Task: estimate the derived from r2SCAN and from AFQMC on cohesion (with the RPA's size correction) result for BeCN2 (space group Cmc2_1, orthorhombic).
Answer: volumetric cohesive energy from auxiliary-field quantum Monte Carlo 0.762 eV/Å³

Task: estimate the derived from r2SCAN and from AFQMC on cohesion (with the RPA's size correction) result for calcium carbodiimide (CaCN2) (space group Pnnm, orthorhombic).
Answer: volumetric cohesive energy from auxiliary-field quantum Monte Carlo 0.414 eV/Å³